Simulation summary

| Compound | Space group | Theory | Result |
|---|---|---|---|
| La4RuZn2 | C2/m | DFT (r2SCAN) | average Bader charge of La 1.00 e; average Bader charge of Ru -1.76 e; average Bader charge of Zn -1.12 e |
| Pd$_3$Pt$_4$Ge | I4/mmm | DFT (r2SCAN) | average Bader charge of Pd 0.08 e; average Bader charge of Pt -0.26 e; average Bader charge of Ge 0.78 e |
| BaSn2O2(OH)2 | P21/m | r2SCAN+rVV10 | average Bader charge of Ba 1.63 e; average Bader charge of Sn 1.28 e; average Bader charge of O -1.33 e; average Bader charge of H 0.57 e |
| TlBaNbS$_4$ | Pnma | r2SCAN+rVV10 | average Bader charge of Tl 0.67 e; average Bader charge of Ba 1.53 e; average Bader charge of Nb 1.91 e; average Bader charge of S -1.03 e |
| LaGaAl$_2$ | Cmcm | DFT (r2SCAN) | average Bader charge of La 1.30 e; average Bader charge of Ga -1.12 e; average Bader charge of Al -0.09 e |
| Cr(HSeO3)(SeO3)·2H2O | Pc | r2SCAN+U+rVV10 | average Bader charge of Cr 1.94 e; average Bader charge of H 0.65 e; average Bader charge of Se 2.10 e; average Bader charge of O -1.17 e |
| Ca$_3$Pt$_4$Si$_2$ | C2/m | DFT (r2SCAN) | average Bader charge of Ca 1.42 e; average Bader charge of Pt -1.56 e; average Bader charge of Si 0.99 e |
| Sc$_2$CuZn$_5$ | Cmcm | DFT (r2SCAN) | average Bader charge of Sc 1.57 e; average Bader charge of Cu -0.96 e; average Bader charge of Zn -0.44 e |
| Ti$_4$NbBi$_4$ | I4/m | DFT (r2SCAN) | average Bader charge of Ti 1.09 e; average Bader charge of Nb -0.21 e; average Bader charge of Bi -1.04 e |
| Pd$_3$PtAg$_4$ | Immm | DFT (r2SCAN) | average Bader charge of Pd -0.09 e; average Bader charge of Pt -0.32 e; average Bader charge of Ag 0.15 e |
| Na3Ce2ThS6 | C2/m | DFT (r2SCAN) | average Bader charge of Na 0.87 e; average Bader charge of Ce 1.78 e; average Bader charge of Th 2.28 e; average Bader charge of S -1.41 e |
| Ga$_2$GeTe$_4$ | I$\bar{4}$ | r2SCAN+rVV10 | average Bader charge of Ga 0.68 e; average Bader charge of Ge 0.46 e; average Bader charge of Te -0.45 e |
| YMg3Au4 | P4/mmm | DFT (r2SCAN) | average Bader charge of Y 1.78 e; average Bader charge of Mg 1.60 e; average Bader charge of Au -1.64 e |
| BaSrPd4Si2 | P-6m2 | DFT (r2SCAN) | average Bader charge of Ba 1.26 e; average Bader charge of Sr 1.42 e; average Bader charge of Pd -0.75 e; average Bader charge of Si 0.16 e |
| Nb$_2$FeB$_2$ | Immm | DFT (r2SCAN) | average Bader charge of Nb 1.17 e; average Bader charge of Fe -0.14 e; average Bader charge of B -1.10 e |
| Hf3NiIr2Zn2Al | Amm2 | DFT (r2SCAN) | average Bader charge of Hf 1.69 e; average Bader charge of Ni -1.63 e; average Bader charge of Ir -2.33 e; average Bader charge of Zn -0.15 e; average Bader charge of Al 1.52 e |
| Al$_2$Si$_2$O$_5$(OH)$_4$ | Cc | r2SCAN+rVV10 | average Bader charge of Al 2.60 e; average Bader charge of H 0.61 e; average Bader charge of Si 3.35 e; average Bader charge of O -1.59 e |
| LiV$_2$(PO$_4$)(P$_2$O$_7$) | C2 | r2SCAN+U | average Bader charge of Li 0.94 e; average Bader charge of V 2.05 e; average Bader charge of P 3.89 e; average Bader charge of O -1.52 e |
| NaCeIn2Br6 | R3 | r2SCAN+U | average Bader charge of Na 0.88 e; average Bader charge of Ce 1.99 e; average Bader charge of In 0.76 e; average Bader charge of Br -0.73 e |
| La$_4$Co$_3$O$_{10}$ | P2$_1$/c | r2SCAN+U | average Bader charge of La 2.13 e; average Bader charge of Co 1.48 e; average Bader charge of O -1.30 e |
| La$_2$GaGe$_2$ | C2/m | DFT (r2SCAN) | average Bader charge of La 1.40 e; average Bader charge of Ga -0.45 e; average Bader charge of Ge -1.17 e |
| TlVI$_4$ | P$\bar{1}$ | r2SCAN+U+rVV10 | average Bader charge of Tl 0.59 e; average Bader charge of V 1.41 e; average Bader charge of I -0.50 e |
| Li$_6$CdTl$_5$ | Immm | DFT (r2SCAN) | average Bader charge of Li 0.86 e; average Bader charge of Cd -0.63 e; average Bader charge of Tl -0.91 e |
| Fe2Ge3 | Pcca | DFT (r2SCAN) | average Bader charge of Fe 0.09 e; average Bader charge of Ge -0.06 e |
| K$_3$LaSb$_2$Te$_6$ | C2/m | r2SCAN+rVV10 | average Bader charge of K 0.79 e; average Bader charge of La 1.74 e; average Bader charge of Sb 0.75 e; average Bader charge of Te -0.93 e |
| LaIr | Cmcm | DFT (r2SCAN) | average Bader charge of La 1.41 e; average Bader charge of Ir -1.41 e |
| AuZnAl | Fddd | DFT (r2SCAN) | average Bader charge of Au -2.28 e; average Bader charge of Zn 0.44 e; average Bader charge of Al 1.84 e |
| MnAl3 | Pmmn | DFT (r2SCAN) | average Bader charge of Mn -0.80 e; average Bader charge of Al 0.27 e |
| FrAsS$_3$ | Immm | r2SCAN+rVV10 | average Bader charge of Fr 0.84 e; average Bader charge of As 1.16 e; average Bader charge of S -0.67 e |
| Cs2NiMnS4 | Fddd | r2SCAN+rVV10 | average Bader charge of Cs 0.82 e; average Bader charge of Ni 0.65 e; average Bader charge of Mn 1.17 e; average Bader charge of S -0.87 e |
| BiMgF$_6$ | R$\bar{3}$ | DFT (r2SCAN) | average Bader charge of Bi 2.61 e; average Bader charge of Mg 1.80 e; average Bader charge of F -0.73 e |
| YAgGa | Imm2 | DFT (r2SCAN) | average Bader charge of Y 1.68 e; average Bader charge of Ag -1.01 e; average Bader charge of Ga -0.67 e |